DFT results

Compound; Symmetry; Case; Method; Result
zinc-blende AlP; F-43m; +0.8% uniaxial strain parallel to [110]; PBEsol+D3; volume 20.5 Å³/atom
MgO3Zr; P4mm; -; GGA-PBE; mean electron effective mass 0.46 m_e